Calculated properties

Calculations on CoPd4Fe3 in I4/mmm with BEEF-vdW yield a DOS within ~0.4 eV of E_F of 0.776 states/eV per atom, a spin polarization ratio near the Fermi energy of -63.70 % and a largest local spin magnetic moment μ_spin of 3.016 μ_B.